DFT results

Within PBE0-D3(BJ)//ωB97X-D3(BJ), the gas-phase reaction Ru(EtCp)(dmpd) + Si(NH2)4 → Ru(NHSi(NH2)3)(dmpd) + EtCpH (second reactant: a molecular model of an amino group; surface modeled: silicon nitride; EtCpH: 1-ethylcyclopentadiene, dmpd: 2,4-dimethylpentadienyl) (remark: not checked against measurements; the new group bends back onto the metal, which a surface may not allow) is found to have an enthalpy change of the reaction at 298 K of 160.5 kJ mol⁻¹.